| Formula | Symmetry | Case | measured | Theory | Result |
|---|---|---|---|---|---|
| trigonal Ca3Bi2Sc3Se4 | P-3m1 | - | - | r²SCAN+rVV10 | volumetric mass density 5.46 g/cc; energy relative to the most stable decomposition products 27 meV atom⁻¹; E_coh 4.66 eV atom⁻¹; total DOS at the Fermi energy 0.26 per eV per atom |
| Pt2AuO6 | P42/mnm | - | - | DFT-r2SCAN | magnetic moment per atom 0.00 μ_B/atom |
| monoclinic P2S3 (diphosphorus trisulfide) | P2_1/c | - | P2S3 (phase not stated): formation enthalpy -19.2 kcal/mol (relative to white phosphorus) | r²SCAN+rVV10 | formation enthalpy -0.18 eV atom⁻¹ |
| Ga8Te7Se5 | Pm | - | - | DD-r²SCANH with spin-orbit coupling | excess of the smallest direct bandgap over the fundamental bandgap at the DD-r2SCANH level 0.25 eV |
| GaGe2 | I41/amd | - | - | DFT-r2SCAN | shear modulus 24 GPa; E-modulus 63 GPa |
| cubic SnO (tin monoxide) | P2_13 | (210)-oriented surface | - | DFT-r2SCAN | surface formation energy 0.48 J m⁻² |
| Li17Mg5Pd7Ge7Te4 | R3m | substrate: InAs(111) | - | r²SCAN+rVV10 | misfit strain for the best simple lattice match to InAs(111) 1.7 %; misfit strain for the best symmetry-preserving match to InAs(111) 1.7 %; epitaxial strain on InAs(111) (best simple symmetry-preserving lattice match) 1.7 %; minimum coincidence cell area A_min on InAs(111) for misfit up to 2% 16 Å² |
| trigonal Ge6W8Mo3As6Te5Se2S15 | P3 | - | - | r²SCAN+rVV10 | volumetric mass density 6.67 g/cc; energy relative to the most stable decomposition products 45 meV atom⁻¹; E_coh 4.78 eV atom⁻¹ |
| rhombohedral Li2MgSe2 | R3m | bands: hse06, direction: fastest, kelvin: 300, field: 100, length: 50 | - | ensemble Monte Carlo (on r²SCAN's valleys corrected by HSE06) | average electron velocity over the first 50 nm at 100 kV/cm 1.15 10⁷ cm/s; MC-simulated electron mobility μn along the applied field 170 cm²/(V s) |
| orthorhombic TiO2 (titanium dioxide) | Pmmn | - | - | DFT-r2SCAN | magnetic moment per atom 0.00 μ_B/atom |
| Cs2BaW2O8 | C2/c | (100) surface | - | DFT-r2SCAN | IP 5.40 eV |
| monoclinic Na3Se4 | Pm | - | - | r²SCAN+rVV10 | volume per atom 25.3 Å3/atom |